crystal & symmetry & system & theory & remark & work function [eV] \\
\hline
PdNi2B & Cmcm & (001) surface, 10.0 Å film & optB88-vdW & - & 4.0 \\
tetragonal ScZrRuCo & P4mm & (110) surface, 4.5 Å film & HSE06 & doubtful & 3.8 \\